crystal  symmetry  case  theory  remark  result
α-cristobalite SiO$_{2}$(101) surface with 4.9 single silanol groups per nm²  -  band of the skeletal bend at O bonded to C and Ru (mixed with the skeletal bend at Ru bonded to four O; one mode per cell) at the reacting site after the step O-Ru(C5H5)* + HCOOH → O-Ru(O2CH)* + CpH (earlier: RuCp2 binds at O-H and loses Cp as CpH), 1.6 nm² cell  r2SCAN+rVV10  not checked against measurements; the product may have lower forms  infrared intensity (per cell, field normal to the surface) 18 km/mol
monoclinic HfO2  P21/c  Ca on Hf's site next to interstitial H, net spin 1 μB at charge 0 and 0 μB at charge -1  hybrid DFT (HSE06)  one charge is never the lowest (negative U); such barriers missed their lab check, and real ones can be far lower  classical capture barrier from the configuration-coordinate curves (electron capture at charge 0) 1.47 eV
OH-covered (0001) face of α-Al$_{2}$O$_{3}$ bearing 15.3 bridging OH groups per square nanometre  -  ordered monolayer of the aminosilane C15H33NSi (O-H* + R-SiMe2(NMe2) → O-SiMe2R* + HNMe2, R = undec-10-enyl), 2.04 molecules per nm², 2 per cell  BEEF-vdW on rev-vdW-DF2 geometries  not checked against measurements  reaction energy per molecule (from the uncoated surface and the gas, negative if favourable) -0.60 eV
c-indium sesquioxide  -  tellurium-for-oxygen substitution, net spin 0 μB at charge +4 and 1 μB at charge +3  DD-r2SCAN  it has rearranged away from the named sites; one charge is never the lowest (negative U)  mass-weighted displacement ΔQ between the charge states (+4/+3) 4.60 amu^½ Å; largest displacement of an atom between the charge states (+4/+3) 0.34 Å
wurtzite aluminum nitride  -  tungsten-for-aluminum substitution, charge -1, spin 2, about Cs symmetry, nucleus: Al with 4 N at 1.85 to 1.91 Å, 3.07 Å from the atom with the most spin  r2SCAN on HSE06 geometries  sensitive to the k-mesh; the sign means little, as η is near 1  quadrupole coupling eQVzz/h of ²⁷Al -2.04 MHz
adsorbate-free Mo(110)  -  one impact of a neutral 50 eV Ar atom, incident at 55° from the normal, on a line that passes 1.28 Å from Mo at the top and 1.59 Å from Mo at the top, slab at 0 K, depths below the host's highest atom, negative above it  r2SCAN molecular dynamics  one trajectory, not a mean  distance from the projectile to its nearest atom (at 104.7 fs) 4.51 Å
In-Ga-O in the amorphous phase (In:Ga at. ratio 1:1)  -  H atom (of a hydroxyl; nearest O at 1.016 and 1.54 Å; its O has Ga at 1.81 Å (which has 4 O), Ga at 1.90 Å (4 O)) at interstitial H (charge -1; as a hydroxyl; nearest metals Ga at 2.4 Å, Ga at 2.6 Å, Ga at 2.6 Å, In at 2.7 Å and In at 3.4 Å)  DFT (r2SCAN)  such values missed their lab check, which had only other elements; a learned potential made the glass; metals trap two of the electrons, and in HSE06 such forms are almost never as stable as charge +1  quadrupole coupling C_Q of ²H 0.155 MHz; field-gradient asymmetry η 0.17
amorphous In-Zn oxide (In:Zn = 2:1)  -  In atom (bonded to 5 O; to 6 O without the defect; 2.46 Å from the defect) at an O vacancy (charge 0; the missing O was bonded to 4 In; nearest metals In at 1.7 Å, In at 2.4 Å, In at 2.5 Å, In at 2.8 Å and Zn at 3.7 Å)  HSE06 on r2SCAN geometries  such values missed their lab check, which had only other elements; a learned potential made the glass; includes a lasting rearrangement of the glass  quadrupole coupling C_Q of ¹¹⁵In 302 MHz
monoclinic gallia  -  fluorine-for-oxygen substitution next to a gallium vacancy, on the Ga site with 4 O neighbours at a mean 1.84 Å and the O site with 3 Ga neighbours at a mean 1.91 Å, net spin 2 μB at charge 0 and 1 μB at charge -1  DFT (r2SCAN)  -  mass-weighted displacement ΔQ between the charge states (0/-1) 2.27 amu^½ Å; largest displacement of an atom between the charge states (0/-1) 0.19 Å
MoCl$_{5}$ on substrate-free monolayer h-BN  -  coverage 0.74 per nm², intact  r2SCAN+rVV10  -  deformation energy of the surface 0.01 eV; deformation energy of the adsorbate 0.06 eV; interaction energy of the deformed adsorbate and surface -0.57 eV; nonlocal dispersion term of the adsorption energy -0.36 eV; zero-point energy change on adsorption 0.02 eV; highest harmonic wavenumber of the adsorbate 464 cm-1
H interstitial in amorphous In-Al-Zn-O (In:Al:Zn = 3:1:2)  -  154-atom sample no. 1, Fermi level at the conduction band minimum, against ½H2  DFT (r2SCAN)  a learned potential made the glass; the activation energy is too high, to judge by measurements on In-Ga-Zn oxides  lowest formation energy plus long-range migration barrier (charge +1) 0.13 eV
C-type scandium(III) oxide  -  fluorine-for-oxygen substitution next to a fluorine-for-oxygen substitution, in its lowest form at each charge  hybrid DFT (HSE06)  the pair may not be bound; not checked against measurements  transition level above valence band (+2/0) 5.02 eV; pressure coefficient of the transition level's height above the valence band (+2/0) 6 meV/GPa; pressure coefficient of the transition level's depth below the conduction band (+2/0) 2 meV/GPa
Ga-Zn-O in the amorphous phase (Ga:Zn at. ratio 5:1)  -  O atom (bonded to 2 Ga and 1 Zn; 3.28 Å from the defect) at interstitial H (charge -1; as a hydroxyl; nearest metals Ga at 2.5 Å, Zn at 2.6 Å, Ga at 2.7 Å, Zn at 2.8 Å and Ga at 3.0 Å)  HSE06 on r2SCAN geometries  such values missed their lab check; a learned potential made the glass; metals trap two of the electrons  quadrupole coupling C_Q of ¹⁷O 5.97 MHz
Co-for-Pd substitution in suspended single-layer penta-PdS$_{2}$  -  -  rev-vdW-DF2  not checked against measurements  formation energy when neutral (from hcp Co and fcc Pd) 0.50 eV
Mg,W-codoped polar orthorhombic ZrO$_{2}$ (Pca2₁) with 6.25% Mg and 6.25% W on the cation sites  -  stress-free, one quasi-random Zr28Mg2W2O64 cell  r2SCAN+rVV10  -  mean Bader charge of Mg 1.77 e; mean Bader charge of Zr 2.69 e; mean Bader charge of W 3.14 e; mean Bader charge of O -1.33 e
SiH$_{3}$N(CH$_{3}$)$_{2}$ on Ni/Si-terminated NiSi(111) with preadsorbed Cp (1.9 nm⁻²)  -  1.54 nm² cell  rev-vdW-DF2  this method missed its lab check on clean surfaces; an adsorbed state may be short-lived  adsorption energy (negative if bound) -0.73 eV
amorphous phase of In-Ga-Zn-O with 2:1:3 cation stoichiometry  -  O atom (bonded to 2 In, 1 Ga and 1 Zn; 3.15 Å from the defect) at an O vacancy (charge 0; the missing O was bonded to 2 In and 2 Zn; nearest metals In at 1.3 Å, Zn at 2.1 Å, In at 2.4 Å, Zn at 3.1 Å and Zn at 3.1 Å)  DFT (r2SCAN)  not checked against measurements; a learned potential made the glass; with the core hole its sign may differ  initial-state O 1s binding-energy shift (relative to its element's mean in the defect-free film) 0.11 eV; initial-state O 1s binding-energy shift (relative to the same atom without the defect) 0.03 eV
ordered Hf$_{0.5}$Zr$_{0.5}$O$_{2}$  Pc, #7  gallium-for-hafnium substitution next to a nitrogen-for-oxygen substitution, an ordered alloy, in its lowest form at each charge  hybrid DFT (HSE06)  not checked against measurements  change in formation energy at a hydrostatic volume change of -1.5% (charge +2, Fermi level at the valence band top) 61 meV; change in formation energy at a hydrostatic volume change of +1.5% (charge +2, Fermi level at the valence band top) -83 meV; change in formation energy at -2% biaxial strain in the (001) plane (charge +2, Fermi level at the valence band top) 4 meV; change in formation energy at +2% biaxial strain in the (001) plane (charge +2, Fermi level at the valence band top) -104 meV; change in formation energy at -1% strain under uniaxial stress along [100] (charge +2, Fermi level at the valence band top) 60 meV; change in formation energy at +1% strain under uniaxial stress along [100] (charge +2, Fermi level at the valence band top) -73 meV
a-InGaZnO$_{4}$ (cooling rate 270 K/ps)  -  O atom (bonded to 2 Ga and 1 Zn; 3.41 Å from the defect) at an O vacancy with one H 3.5 Å away (charge -1; as H on metal; the missing O was bonded to 1 In and 3 Zn; the metals nearest to the vacant site are In at 1.6 Å, In at 1.8 Å, Zn at 2.0 Å, Zn at 3.6 Å and In at 3.9 Å)  DFT (r2SCAN)  such values missed their lab check; a learned potential made the glass; metals trap two of the electrons, and in HSE06 such forms are almost never as stable as charge +1; includes a lasting rearrangement of the glass  quadrupole coupling C_Q of ¹⁷O 5.61 MHz; field-gradient asymmetry η 0.15
In-Zn-O in the amorphous phase (In:Zn at. ratio 1:3)  -  O atom (bonded to 1 In and 3 Zn; 3.53 Å from the defect) at an O vacancy (charge +2; the missing O was bonded to 1 In and 3 Zn; nearest metals Zn at 2.3 Å, Zn at 2.3 Å, Zn at 2.5 Å, In at 2.5 Å and Zn at 3.1 Å)  HSE06 on r2SCAN geometries  such values missed their lab check; a learned potential made the glass; includes a lasting rearrangement of the glass  quadrupole coupling C_Q of ¹⁷O -3.05 MHz
N-decorated V_O near the interface of amorphous Al$_{2}$O$_{3}$ on SnO(001)  -  2.7 Å into the SnO from interface 1  HSE06+D3(BJ)  one site in one model  net spin moment (charge state -1) 0.00 μB; length of the N atom's shortest bond, to Sn (charge state -1) 2.140 Å; intrinsic atomic orbital (IAO) charge of the N atom (charge state -1) -0.99 e
reaction Zr(CH3NCH2)(N(CH3)2)* → Zr(N(CH3)2)* + CH3NCH2* on Al-terminated D023-ZrAl3(110)  -  -  optB88-vdW//rev-vdW-DF2  the same calculation in rev-vdW-DF2 missed its lab check  activation barrier from the adsorbed reactant 1.38 eV
In-Zn-O in the amorphous phase (In:Zn at. ratio 1:2)  -  O atom (bonded to 1 In and 2 Zn; 2.64 Å from the defect) at an O vacancy with two H 4.3 Å away (charge 0; as two H on metals; the missing O was bonded to 4 In; the metals nearest to the vacant site are In at 2.2 Å, In at 2.7 Å, In at 2.7 Å, In at 2.9 Å and Zn at 3.0 Å)  LAK on r2SCAN geometries  such values missed their lab check; a learned potential made the glass; includes a lasting rearrangement of the glass  quadrupole coupling C_Q of ¹⁷O 3.81 MHz
reaction RuO(dmbd)* → Ru(dmbd)* + O* on Ru(10-11)  -  dmbd: 2,3-dimethylbutadiene  harmonic transition-state theory on rev-vdW-DF2  this method missed its lab check on barriers  log10 of the forward rate constant in s⁻¹ (200 °C) 12.4; log10 of the forward rate constant in s⁻¹ (300 °C) 12.5; log10 of the forward rate constant in s⁻¹ (400 °C) 12.5; log10 of the backward rate constant in s⁻¹ (300 °C, per site at unit coverages) 10.5